DFT results

We ran r²SCAN+rVV10 on a free-standing (101) film of 8 cation layers cut from polar orthorhombic (Pca21) HfO2 (polar axis c, with 1 × (O replaced by 2 Cl) on each face per 36 Å² cell, faces named by its polarization as cut) (remark: not checked against measurements; the film left that phase as it relaxed, and what it became depends on the search) and found that its excess normal force per unit width per face along the 5.01 Å cell edge (positive in tension) is -2.83 N/m, its surface excess stress per side of the slab, at right angles to the 5.01 Å cell axis (negative if compressive) is 0.36 N/m and its unsigned excess shear stress τ per film face along the cell's 5.01 Å side is 0.03 N/m.